crystal	system	theory	remark	result
otherwise Cl-covered Ge(001)-2×1	reaction PH3(g) → PH2* + H* (dissociative adsorption) at the two atoms of one dimer (bare Ge and bare Ge), 2.56 nm² cell	HSE06-D3(BJ)//r2SCAN+rVV10	not checked against measurements	reactant adsorption energy (negative if bound) -1.61 eV; E(product) − E(separated reactants) -1.83 eV
splitting of the PF adsorbate into fluorine and phosphorus adatoms on the silicon-terminated (011) face of PtSi (unit-cell edges b < a < c)	-	harmonic transition-state theory on RPBE//rev-vdW-DF2	-	decadic logarithm of the forward rate coefficient in s⁻¹ at 200 °C 8.5; decadic logarithm of the forward rate coefficient in s⁻¹ at 300 °C 9.2; decadic logarithm of the forward rate coefficient in s⁻¹ at 400 °C 9.6; log10 of the backward rate constant in site⁻¹ s⁻¹ at 300 °C and unit coverages -1.6
180° domain wall on (110) in ferroelectric orthorhombic Pca2_1 Hf0.5Zr0.5O2 with Si substituted for Hf at the wall	with the tetragonal pattern reversed and the polar layers in register, cations ordered in planes that alternate along c, charge 0, defect at (0, 0, 0) of the non-polar parent's cell, one defect per 74 Å² of wall	LDA on r2SCAN+rVV10 geometries	not checked against measurements	magnitude of the defect energy difference between the two domains 0.001 eV
(0001) face of beta-Si3N4 bearing 6.0 NH2 and 6.0 NH species per square nanometre	Cl atom (bonded to Nb; accepting 2 H bonds from N; one of 5 alike) of intact adsorbed NbCl5, 0.67 nm⁻² coverage	r2SCAN+rVV10	-	d_Cl-Nb 2.35 Å; minimum H-to-acceptor distance in H-bonds accepted from nitrogen donors 2.38 Å; z − z(top heavy atom of the adsorbate-free surface) 2.3 Å
amorphous indium gallium zinc oxide with an atomic ratio of In:Ga:Zn = 3:2:1	O atom (bonded to 2 In and 1 Zn; 3.83 Å from the defect) at interstitial H (charge +1; as a hydroxyl; nearest metals Ga at 2.4 Å, Zn at 2.5 Å, Ga at 3.1 Å, In at 3.2 Å and Zn at 3.7 Å)	LAK on r2SCAN geometries	such values missed their lab check; a learned potential made the glass	oxygen-17 quadrupolar coupling C_Q 5.67 MHz
a free-standing (100) film of 8 cation layers cut from polar orthorhombic (Pca21) HfO2	polar axis c, bare	r2SCAN on r2SCAN+rVV10 geometries	not checked against measurements	surface energy per unit area (mean of both faces) 1.7 J m⁻²; total energy relative to the bulk m-phase (P21/c) 398.5 meV per cation; E(parent bulk) − E(monoclinic P21/c bulk) 61.7 meV per cation; size of the vacuum-level shift from one face to the other 0.00 eV
freestanding (111)-oriented ZrO2 thin film 5 cation layers thick, cut from the ferroelectric orthorhombic Pca2_1 phase	polarization along c, H2O adsorbed on both sides, 4 per side per 46 Å² surface cell	PBEsol on r2SCAN+rVV10 geometries	not checked against measurements	E(parent bulk) − E(monoclinic P21/c bulk) 52.3 meV per cation
polar Pca2₁ HfO2 with cation-site fractions of 12.5% Y and 12.5% Nb	zero stress, one Hf24Y4Nb4O64 SQS supercell, coherent switching, oxygen moving across the cation planes, Pbcm pathway	r2SCAN+rVV10	-	mean anion–cation relative displacement 0.698 Å; mean effective charge of an anion over its switching displacement -2.03 e